First-principles data

According to transition-state theory with Eckart tunneling on PW6B95-D3(BJ)//ωB97X-D3(BJ), the gas-phase protolysis Cu(acac)2 + HI → Cu(acac)I + Hacac (Hacac: acetylacetone (enol), acac: acetylacetonate) (remark: the same calculation in ωB97M-V missed its lab check on rates; overstated, as the saddle lies below the reactants) has a base-10 logarithm of the limiting high-pressure rate constant k<sub>∞</sub> in cm³ molecule⁻¹ s⁻¹ at 100 °C of -14.2, a base-10 logarithm of the limiting high-pressure rate constant k<sub>∞</sub> in cm³ molecule⁻¹ s⁻¹ at 200 °C of -14.1, a base-10 logarithm of the limiting high-pressure rate constant k<sub>∞</sub> in cm³ molecule⁻¹ s⁻¹ at 300 °C of -14.1 and a base-10 logarithm of the limiting high-pressure rate constant k<sub>∞</sub> in cm³ molecule⁻¹ s⁻¹ at 400 °C of -14.0.

According to r2SCAN ΔSCF on r2SCAN+rVV10 geometries, a Mo atom (in Cl2MoO2; bonded to 2 O and 2 Cl, and to 2 Ru of the surface) of reacted MoO2Cl2 (split into Cl2MoO (on Al and Ru) and O (on Al and Ru)) on clean RuAl(110) surface (adsorbed at an areal density of 1.00/nm²) (remark: not checked against measurements; other products may be lower; less sure for a transition metal in a compound) has a ΔBE(Mo 3d5/2) vs. Mo bonded to 2 O and 2 Cl in MoO<sub>2</sub>Cl<sub>2</sub>(g) after adding Φ of the adsorbate-free surface of -5.52 eV, an initial-state ΔBE of Mo 3d5/2 (reference: Mo bonded to 2 O and 2 Cl in MoO<sub>2</sub>Cl<sub>2</sub> vapor, work function of the adsorbate-free surface added) of -1.46 eV and a final-state (screening) part of the Mo 3d5/2 shift (relative to Mo bonded to 2 O and 2 Cl in gaseous MoO2Cl2, after adding the adsorbate-free surface's work function) of -4.06 eV.

According to transition-state theory on r2SCAN+rVV10, the reaction OH* + AcOH → OAc* + H2O (AcOH = acetic acid) on w-CoO(0001) with a bridging OH density of 5.7 × 10¹⁴ cm⁻² (Co native oxide model) (at a gas pressure of 10 Pa, in a 1.40 nm² simulation cell) (remark: this method missed its lab check on sticking probabilities; an upper limit; no saddle was found; with estimated vibrations) has a log₁₀ of the net reaction rate per surface site (s⁻¹) at 150 °C, side reactions ignored of 4.5, a log₁₀ of the net reaction rate per surface site (s⁻¹) at 250 °C, side reactions ignored of 4.5, a log₁₀ of the net reaction rate per surface site (s⁻¹) at 350 °C, side reactions ignored of 4.4 and a log₁₀ of the net reaction rate per surface site (s⁻¹) at 450 °C, side reactions ignored of 4.4.

At the PBE0-D3(BJ)//ωB97X-D3(BJ) level, the gas-phase dissociative ionization e⁻ + NEt3 → NEt2⁺ (rearranged) + C2H5 + 2 e⁻ (parent molecule: triethylamine) shows a minimum energy thermochemically required for the reaction at 0 K of 8.13 eV.

According to PBEsol, tetragonal (P42/nmc) Hf<sub>0.5</sub>Zr<sub>0.5</sub>O<sub>2</sub>:Sr with Sr at a cation-site fraction of 6.25% and compensating V_O at an O-site fraction of 3.12% (film constrained in plane to the (111) net of the polar phase, biaxially strained by -2%, own lowest-energy orientation, alloy modeled by one Hf<sub>15</sub>Zr<sub>15</sub>Sr<sub>2</sub>O<sub>62</sub> SQS) (remark: not checked against measurements; the tetragonal cell is distorted, and is tetragonal only on average) has a shortest pseudocubic lattice parameter of 5.084 angstrom, a pseudocubic lattice parameter b<sub>pc</sub>, with a<sub>pc</sub> ≤ b<sub>pc</sub> ≤ c<sub>pc</sub> of 5.094 angstrom and a longest pseudocubic axis of 5.171 angstrom.

According to r2SCAN, a freestanding 1.24 nm (010) film of TiSi<sub>2</sub> [Fddd, orthorhombic] (slab of 18 atomic planes with two silicon-terminated surfaces, each cut 0.72 Å above the next titanium plane, indexed with a shortest and c longest) has a separation of atomic planes 1 and 2 from the top after relaxation of 0.596 angstrom, a separation of atomic planes 2 and 3 from the top after relaxation of 0.665 angstrom and a separation of atomic planes 3 and 4 from the top after relaxation of 0.479 angstrom.

At the r2SCAN level, an O atom (bonded to 2 In and 1 Ga; 3.93 Å from the defect) at interstitial H (charge -1; as a hydroxyl; nearest metals In at 2.4 Å, In at 2.5 Å, In at 2.6 Å, Ga at 2.9 Å and In at 2.9 Å) in amorphous In-Ga mixed oxide with a molar In-to-Ga ratio of 3:1 (remark: not checked against measurements; a learned potential made the glass; it may ionize in a larger cell; metals trap two of the electrons, and in HSE06 such forms are almost never as stable as charge +1; without the cell's charged background, about 0.2 eV higher per unit of positive charge; with the core hole its sign may differ) shows an O 1s binding energy shift in the initial-state approximation, relative to the O mean in the pristine film of -0.03 eV and a defect-induced initial-state shift in the O 1s binding energy of the same atom of -0.06 eV.

At the r2SCAN+rVV10 level, AlHMe2 adsorbed on hydroxylated monoclinic HfO2(-111), with 2.3 terminal OH and 2.3 bridging OH per nm² (molecular adsorption, coverage 0.76 nm⁻²) (remark: a bond of the surface opens) shows a shortest adsorbate–surface C–Hf distance of 2.60 angstrom, a shortest adsorbate–surface H–Hf distance of 2.01 angstrom, a shortest adsorbate–surface Al–O distance of 1.86 angstrom, a largest Δr(Al–H) upon adsorption of 0.191 angstrom, a largest Δr(Al–C) upon adsorption of 0.109 angstrom and a largest Δr(C–H) upon adsorption of 0.010 angstrom.

According to transition-state theory on PBEsol with r2SCAN+rVV10's prefactor, a copper adatom on tantalum (110) (remark: the same calculation in r2SCAN+rVV10 missed its lab check on barriers) has a hop frequency per pathway in the easiest direction at 25 °C of 2e+06 s⁻¹, a hop frequency per pathway in the easiest direction at 100 °C of 2.9e+07 s⁻¹, a hop frequency per pathway in the easiest direction at 250 °C of 6.1e+08 s⁻¹ and a hop frequency per pathway in the easiest direction at 400 °C of 3.3e+09 s⁻¹.

According to PBEsol, C_O in the W(110)–m-HfO<sub>2</sub>(010)–W(110) capacitor stack (interface #1, 1.4 Å from the electrode's outermost atomic layer, first shell of 1 Hf and 2 W, 9.4×10¹³/cm²) (remark: one site in one model; the defect moves or rebonds away from this site; includes a wider rearrangement of the stack; only its sign was checked against measurements) has a ΔSBH for electrons (positive = increase in effective work function) of 0.04 eV.

According to PBEsol on r2SCAN+rVV10 geometries, perovskite SrSnO3 ((110) film at -2% biaxial strain, space group Pnma, pseudocubic axes a ≤ b) (remark: not checked against measurements) has a mean Born dynamical charge of oxygen in the a direction of -2.27 e, an average Born dynamical charge of O along b of -2.27 e and a mean O Born charge Z* parallel to the c axis of -2.24 e.

At the CCSD(T) with measured sublimation enthalpies and rev-vdW-DF2's formation energy of the solid level, the reaction TaCp(CO)4(g) + 2 SiCl4(g) + 13/2 H2(g) → TaSi2(s) + 5/2 C2H4(g) + 4 CO(g) + 8 HCl(g) shows an enthalpy change of the reaction at 298 K of 6.62 eV.

According to r2SCAN + T-matrix and Boltzmann transport, a B-for-Zn substitution in wurtzite zinc monoxide (q = +1, n_def = 1 × 10²⁰ cm⁻³, no scattering by free carriers) (remark: this method missed its lab check on dopants that give free carriers; the longest shear waves are probably too slow) has an average mass-only phonon-defect scattering rate at 0.5 THz of 0.0083 ns⁻¹ and an average mass-only phonon-defect scattering rate at 1 THz of 0.12 ns⁻¹.

At the r2SCAN level, Rh on Ga's site in InGaZnO4 [P2/m] (with its cations ordered, net spin 0 μB at charge +2 and 1 μB at charge +1) (remark: a lower electronic state was found; one charge would lose its carrier to a band; such values missed their lab check) shows a 0 K emission peak width (FWHM) for capture of a CBM electron by the +2 charge state of 0.48 eV.

At the transition-state theory on r2SCAN+rVV10 level, the reaction SiH2* → SiH* + H* (decomposition of an adsorbed fragment; the group's H moves to a surface Ge atom that is bonded to its site) bridging neighbouring atoms of two dimers in one row (Ge and Sn) on (001)-(2×1) surface of Ge, clean away from the reaction site (2.56 nm² simulation cell) (remark: this method missed its lab check on barriers; the surface rearranged as it relaxed) shows a decadic logarithm of the kinetic constant in 1/s from the starting configuration of the reaction path at 300 °C of 5.0, a decadic logarithm of the kinetic constant in 1/s from the starting configuration of the reaction path at 400 °C of 6.2 and a decadic logarithm of the kinetic constant in 1/s from the starting configuration of the reaction path at 500 °C of 7.2.

According to r2SCAN+rVV10, the etch step (*Ge)SiF3 + *Ge-F → *Ge + *Ge + SiF4(g) (SiF4 leaving, with a neighbour's F; once the site has reacted with 2 F2; Ge in place of two of the site's Si neighbours) on Si(100)-(2×1), with one F on each dimer atom (1.18 nm² cell) (remark: this method missed its lab check on barriers) has an activation energy of 0.61 eV and a reverse barrier from the adsorbed products of 1.12 eV.

At the ωB97X-D3(BJ) level, an intermediate of the gas-phase silylation RuCp2 + SiH4 → Ru(SiH3)Cp + CpH (singlet, whose only reacting bonds are the old Ru-C and the new Ru-Si) shows a molar entropy at 298 K and 1 bar referenced to the isolated reactants of -118.8 J/(mol K), a ruthenium–hydrogen interatomic distance for the additional bond joining the reactants of 1.58 angstrom, a Ru-H Mayer bond order (extra bond between the reactants) of 0.74 and a net Hirshfeld charge on the first reactant moiety of 0.22 e.

At the PBEsol ΔSCF on r2SCAN+rVV10 geometries level, an N atom (in C6H18HfN3; bonded to 2 C and Hf; one of 2 alike) of the adsorbed product of the step Hf(NMe2)4 → Hf(NMe2)3* + NMe2* on clean Al(111) (adsorbed at an areal density of 0.91/nm²) (remark: its lab check passed, but had no case like this; the product may have lower forms; the hole is probably overscreened in this small cell) shows a N 1s BE (vs. E<sub>F</sub>, one-point calibration to experiment) of 398.43 eV.

At the PBEsol on r2SCAN geometries level, Ge_i in a-SiN:H ([H] = 20 at.%) (net charge +2, Fermi energy at midgap, cell average over ground-state sites) (remark: not checked against measurements; the glass is a bond-switching model; the guest binds to a flaw of the glass in some cells) shows a heat of solution relative to bulk Ge of 2.80 eV and a solution energy with a gas-phase Ge atom as reference of -1.35 eV.

At the HSE06 on r2SCAN geometries level, an O atom (bonded to 1 In, 1 Ga and 2 Zn; 3.52 Å from the defect) at an O vacancy (charge 0; the missing O was bonded to 2 In and 2 Zn; nearest metals Zn at 1.7 Å, In at 1.7 Å, In at 2.3 Å, Zn at 3.0 Å and Ga at 3.5 Å) in In-Ga-Zn oxide (amorphous, 1:1:2 metal atomic ratio) (remark: such values missed their lab check; a learned potential made the glass; the structure isn't a minimum in HSE06; the sign means little, as η is near 1) shows a ¹⁷O C_Q of -3.74 MHz.

At the r2SCAN+rVV10 level, a 3-layer stack of H-MoTe2 in AbA BcB AbA stacking (site order: bottom to top, uppercase = anion) (remark: not checked against measurements) shows a projected weight of the lowest-energy conduction band state on layer 2 from the bottom of 41 % and a projected weight of the lowest-energy conduction band state on layer 3 from the bottom of 30 %.

According to optB88-vdW//r2SCAN+rVV10, the reaction NH2* + aniline → NHPh* + NH3 on AlN(0001) with 3/4 ML NH<sub>2</sub> and 1/4 ML NH<sub>3</sub> on the top-layer Al atoms (1.00 nm² periodic slab model) (remark: not checked against measurements; the polar slab has an unscreened field) has an energy change of reaction from isolated reactants to adsorbed products of -0.05 eV.

At the PBEsol ΔSCF on HSE06 geometries level, a Si atom (bonded to 4 Si at 2.36 to 2.47 Å; 1.9 Å from the defect's centre; 5.9 Å into the Si from the interface) at a Si vacancy (charge -1; spin moment 1 μB; 5.1 Å into the Si from the interface) in a stack of Si(001) with an overlayer of Si<sub>4</sub>O<sub>5</sub>N<sub>2</sub> (remark: atoms' shifts narrowly missed their lab check; one small model of the interface; the mean of any spin-split line; atoms move off their sites; the defect has rebonded away from its first site; the frozen core made Si's shifts 12% too large in test molecules) shows a ΔBE (Si 2p, same atom, with defect minus without) of -0.15 eV.

According to PBEsol, the band of the bend of NH bonded to Mo and N (the lower in wavenumber of 2 such; one mode per cell) at the reacting site after the step N-MoF5* + N2H4 → N-MoF4(NHNH2)* + HF (earlier: MoF6 binds at N-H and loses F as HF; one surface proton had also moved) on β-Si<sub>3</sub>N<sub>4</sub>(0001) with 6.0 NH<sub>2</sub>/nm² and 6.0 NH/nm² (slab model with a cell area of 1.5 nm²) (remark: not checked against measurements; the product may have lower forms; less sure, as it couples to atoms that were held) has a per-cell infrared absorption intensity for light polarized normal to the surface of 1.7 km/mol.

According to vdW-DF2, HfCp2Me2 adsorbed on bare Co(0001) (coverage 1.19 per nm², intact) (remark: the same calculation in r2SCAN+rVV10 missed its lab check) has an electronic adsorption energy ΔE<sub>ads</sub>, exothermic negative of -0.65 eV.

At the r2SCAN+rVV10 level, a Cl atom (bonded to Ge of the surface) of reacted BCl3 (split into BCl2 (on Ge) and Cl (on Ge)) on bare (100)-oriented germanium surface with asymmetric dimers in a primitive (2×2) pattern (adsorbed at an areal density of 0.78/nm²) (remark: other products may be lower) shows a Cl–Ge bond length to the surface of 2.20 angstrom and a Δz above the uppermost heavy atom of the adsorbate-free surface of 1.6 angstrom.

At the r2SCAN level, an H atom (of a hydroxyl; nearest O at 0.972 and 2.28 Å; its O has Ga at 1.87 Å (which has 4 O), Ga at 2.06 Å (5 O)) at interstitial H (charge +1; as a hydroxyl; nearest metals Ga at 2.4 Å, Ga at 2.4 Å, Ga at 2.9 Å, Ga at 3.1 Å and Ga at 3.7 Å) in amorphous Ga-Zn mixed oxide with a molar Ga-to-Zn ratio of 1:1 (remark: such values missed their lab check, which had only other elements; a learned potential made the glass) shows a ²H quadrupolar coupling constant (C_Q) of 0.278 MHz and an asymmetry parameter η of the electric field gradient tensor of 0.10.

At the ωB97M-V//ωB97X-D3(BJ) level, the gas-phase ion-pair formation e⁻ + SbH2(OEt) → SbH(OEt)⁺ + H⁻ + e⁻ (remark: not checked against measurements) shows a minimum energy thermochemically required for the reaction at 0 K of 9.58 eV.

According to r2SCAN, a Ga atom (bonded to 4 O; 2.54 Å from the defect) at interstitial H (charge +1; as a hydroxyl; nearest metals Ga at 2.3 Å, Zn at 2.5 Å, Ga at 2.5 Å, Ga at 2.5 Å and Zn at 2.8 Å) in In-Ga-Zn oxide (amorphous, 1:4:1 metal atomic ratio) (remark: not checked against measurements; a learned potential made the glass; without the cell's charged background, about 0.2 eV higher per unit of positive charge; with the core hole its sign may differ) has a Ga 1s binding energy shift in the initial-state approximation, relative to the Ga mean in the pristine film of 0.17 eV and a defect-induced initial-state shift in the Ga 1s binding energy of the same atom of 0.16 eV.

According to transition-state theory on RPBE with r2SCAN+rVV10's prefactor, a fluorine adatom on tungsten (110) (remark: the same calculation in r2SCAN+rVV10 missed its lab check on barriers; only a scale, as the barrier is under 3 kT) has a hop frequency per pathway in the easiest direction at 400 °C of 1.6e+11 s⁻¹.

At the ωB97M-V without VV10//ωB97X-D3(BJ) level, gaseous GaMe2(CH2Ph) (name: (benzyl)dimethylgallium) shows a μ of 0.64 D.

At the transition-state theory on ωB97M-V//r2SCAN+rVV10 level, the reaction O-AlMe(OiPr)* + NH3 → O-Al(NH2)(OiPr)* + CH4 (co-reactant's ligand exchange; following O-H* + AlMe2(OiPr) → O-AlMe(OiPr)* + CH4; the grafted Al is bonded to one O and one OH of the surface) on OH-terminated α-cristobalite SiO<sub>2</sub>(101), 4.9 single SiOH/nm² (1.63 nm² simulation cell) (remark: r2SCAN+rVV10 missed its lab check on barriers) shows a log10(rate/s⁻¹) per free site from the gas at 1 Torr, 100 °C of -9.8, a log10(rate/s⁻¹) per free site from the gas at 1 Torr, 200 °C of -7.2, a log10(rate/s⁻¹) per free site from the gas at 1 Torr, 300 °C of -5.5, a log10(rate/s⁻¹) per free site from the gas at 1 Torr, 400 °C of -4.2, a log10 of the rate coefficient in s⁻¹ for crossing the barrier out of the adsorbed state at 100 °C of -8.8 and a log10 of the rate coefficient in s⁻¹ for crossing the barrier out of the adsorbed state at 200 °C of -4.2.